DFT results

r²SCAN+D3(BJ) predicts that CdSn5O6 in P4mm (remark: doubtful: it includes the strain energy of another functional's geometry) has a formation energy per atom of -1.33 eV atom⁻¹.